Computed values

With r2SCAN+rVV10, averaged at 300 K, we obtain for Ag2TeBr6 (P-31m) a mean hole mass of 3.19 mₑ.